Computed values

Within PBE, HfTiSi2O8 (P1) is found to have an energy of mixing from TiSiO4 and HfSiO4 in the C2 structure of -2.841 meV/atom.